Simulation summary

According to r2SCAN, A15 Ta3Ge (space group Pm-3n) has a density of electronic states g(E) within roughly 0.2 eV on either side of the Fermi level of 1.011 states/eV per atom. At the PBE level, orthorhombic Mn5 Pt2 Re1 (space group Amm2) (remark: doubtful) shows a density of electronic states g(E) within roughly 0.2 eV on either side of the Fermi level of 0.534 states/eV per atom. According to LDA+SOC, trigonal Rh1 Te2 (space group P-3m1) (on the lattice of CoTe2) has a density of electronic states g(E) within roughly 0.2 eV on either side of the Fermi level of 0.489 states/eV per atom and an average Fermi velocity of 6.457 10⁵ m/s. According to PBE, Fe2Co4InSb (space group R-3m) (remark: doubtful) has a density of electronic states g(E) within roughly 0.2 eV on either side of the Fermi level of 0.690 states/eV per atom and a spin polarisation near the Fermi level of -49.28 %. According to r2SCAN, rhombohedral C1 Mo1 Nb1 Si1 (space group R3m) (-1.2% biaxial strain in the (11-20) plane) has a density of electronic states g(E) within roughly 0.2 eV on either side of the Fermi level of 0.783 states/eV per atom, an average Fermi velocity of 3.708 10⁵ m/s, an E_strained − E_unstrained of 2.920 meV/atom and an average in-plane normal stress (+ tensile, − compressive) of -3.049 GPa. At the PBEsol level, hexagonal Cd1 Ir1 Th1 (space group P-62m) shows a density of electronic states g(E) within roughly 0.2 eV on either side of the Fermi level of 0.734 states/eV per atom. According to PBEsol, tetragonal Hf1 S4 V1 (space group P-4m2) has a density of electronic states g(E) within roughly 0.2 eV on either side of the Fermi level of 0.529 states/eV per atom, a spin polarisation near the Fermi level of 86.40 % and a largest atomic spin magnetic moment of 1.220 Bohr magnetons. At the AM05 level, cubic Ca1 Fe1 Nb1 O6 Pb1 (space group F-43m) (remark: not the ground state) shows a density of electronic states g(E) within roughly 0.2 eV on either side of the Fermi level of 0.201 states/eV per atom, a spin polarisation near the Fermi level of 6.45 % and a largest atomic spin magnetic moment of 3.886 Bohr magnetons. According to PBE, hexagonal Co1 N2 Ta1 (space group P-6m2) has a density of electronic states g(E) within roughly 0.2 eV on either side of the Fermi level of 0.956 states/eV per atom, an average Fermi velocity of 1.730 10⁵ m/s, a spin polarisation near the Fermi level of -36.82 % and a largest atomic spin magnetic moment of 2.202 Bohr magnetons. At the AM05 level, trigonal Cu2 O4 Sn1 Zn1 (space group P-3m1) (+2.25% biaxial strain in the (0001) plane, other dimensions held) shows a density of electronic states g(E) within roughly 0.2 eV on either side of the Fermi level of 0.612 states/eV per atom and a largest atomic spin magnetic moment of 0.000 Bohr magnetons. According to LDA, Ti6IrAu (space group Pm-3) (+3% uniaxial strain along [001]) has a density of electronic states g(E) within roughly 0.2 eV on either side of the Fermi level of 1.249 states/eV per atom. According to r2SCAN, monoclinic As1 Nb4 P3 (space group C2) (+0.75% biaxial strain in the (010) plane) (remark: doubtful) has a density of electronic states g(E) within roughly 0.2 eV on either side of the Fermi level of 0.102 states/eV per atom. At the BLYP level, orthorhombic Co1 Mn1 Sc1 (space group Imma) (+3.38% shear strain between [010] and [001]) (remark: not the ground state) shows a density of electronic states g(E) within roughly 0.2 eV on either side of the Fermi level of 0.911 states/eV per atom, a spin polarisation near the Fermi level of 4.48 % and a largest atomic spin magnetic moment of 0.897 Bohr magnetons. According to LDA, rhombohedral Nb1 O6 Pb2 Zr1 (space group R3m) has a density of electronic states g(E) within roughly 0.2 eV on either side of the Fermi level of 0.346 states/eV per atom. As measured, Mn1 Pd1 (CuAuI type, P4/mmm) has an ordered moment of 4.4 μB (for Mn, 298 K, neutron diffraction). At the PBEsol level, rhombohedral Mn1 Pd1 (space group R-3m) (remark: not the ground state) shows a density of electronic states g(E) within roughly 0.2 eV on either side of the Fermi level of 0.727 states/eV per atom, an average Fermi velocity of 4.855 10⁵ m/s, a spin polarisation near the Fermi level of -53.68 % and a largest atomic spin magnetic moment of 3.832 Bohr magnetons. At the SCAN level, Ga-II (space group I-43d) shows a density of electronic states g(E) within roughly 0.2 eV on either side of the Fermi level of 0.372 states/eV per atom. At the WC level, hexagonal Cr3 Fe3 Sn2 (space group P-6m2) shows a density of electronic states g(E) within roughly 0.2 eV on either side of the Fermi level of 0.716 states/eV per atom, a spin polarisation near the Fermi level of 19.71 % and a largest atomic spin magnetic moment of 2.186 Bohr magnetons. According to RPBE, tetragonal Ge1 Hf2 (space group I4/mcm) (+1% biaxial strain in the (001) plane) has a density of electronic states g(E) within roughly 0.2 eV on either side of the Fermi level of 0.390 states/eV per atom. According to MS2, cubic Mo1 Nb1 (space group Pm-3m) has a density of electronic states g(E) within roughly 0.2 eV on either side of the Fermi level of 0.572 states/eV per atom, an average Fermi velocity of 8.558 10⁵ m/s, a GH of 86.56 GPa, a VRH Young's modulus of 230.3 GPa, an elastic stiffness coefficient c11 of 395.3 GPa and an elastic stiffness coefficient c12 of 141.9 GPa. At the PBEsol level, HfZrN2 (space group Pmmn) shows a density of electronic states g(E) within roughly 0.2 eV on either side of the Fermi level of 0.265 states/eV per atom. At the r2SCAN level, ZrW2TiSi4 (space group Pmm2) shows a density of electronic states g(E) within roughly 0.2 eV on either side of the Fermi level of 0.415 states/eV per atom. At the PBEsol level, tetragonal Cu2 Ga1 Mn1 Se4 (space group I-4) (+1.6% biaxial strain in the (001) plane, other dimensions held) shows a density of electronic states g(E) within roughly 0.2 eV on either side of the Fermi level of 0.360 states/eV per atom, a spin polarisation near the Fermi level of 97.99 % and a largest atomic spin magnetic moment of 4.110 Bohr magnetons. At the PBEsol level, orthorhombic Hf1 Si4 Ta1 Ti2 (space group Pmm2) (at 6 GPa) shows a density of electronic states g(E) within roughly 0.2 eV on either side of the Fermi level of 0.566 states/eV per atom. According to PBE+SOC, rhombohedral Hf2 N5 Ti3 (space group R-3m) (+2% biaxial strain in the (0001) plane) has a density of electronic states g(E) within roughly 0.2 eV on either side of the Fermi level of 0.393 states/eV per atom. At the PBEsol level, Pt3SSe5 (space group P3m1) shows a density of electronic states g(E) within roughly 0.2 eV on either side of the Fermi level of 0.226 states/eV per atom. At the AM05 level, monoclinic Ge2 Pb2 Se3 Te3 (space group Cm) shows a density of electronic states g(E) within roughly 0.2 eV on either side of the Fermi level of 0.481 states/eV per atom. According to SCAN, cubic Fe2 Mn1 Si1 (space group Fm-3m) has a density of electronic states g(E) within roughly 0.2 eV on either side of the Fermi level of 0.904 states/eV per atom, an average Fermi velocity of 1.492 10⁵ m/s, a spin polarisation near the Fermi level of 99.92 % and a largest atomic spin magnetic moment of 2.825 Bohr magnetons. According to r²SCAN+rVV10, WZrS3Se (space group P3m1) (remark: doubtful) has a density of electronic states g(E) within roughly 0.2 eV on either side of the Fermi level of 0.210 states/eV per atom. At the LDA level, ZrTiSe2Te2 (space group P2/m) (-2.4% biaxial strain in the (001) plane, other dimensions held) shows a density of electronic states g(E) within roughly 0.2 eV on either side of the Fermi level of 0.321 states/eV per atom, an E_strained − E_unstrained of 9.939 meV/atom and an average in-plane normal stress (+ tensile, − compressive) of -2.879 GPa. At the PBEsol level, NiCuAl3 (space group P3m1) (at 2.5 GPa) shows a density of electronic states g(E) within roughly 0.2 eV on either side of the Fermi level of 0.196 states/eV per atom. According to PBEsol, orthorhombic N5 Nb2 Ta3 (space group Amm2) (+0.5% biaxial strain in the (001) plane) has a density of electronic states g(E) within roughly 0.2 eV on either side of the Fermi level of 0.062 states/eV per atom, an E_strained − E_unstrained of 1.305 meV/atom and an average in-plane normal stress (+ tensile, − compressive) of 3.884 GPa. According to revTPSS, cubic Co4 Ti1 W1 (space group F-43m) has a density of electronic states g(E) within roughly 0.2 eV on either side of the Fermi level of 1.524 states/eV per atom, a spin polarisation near the Fermi level of -20.79 % and a largest atomic spin magnetic moment of 0.505 Bohr magnetons.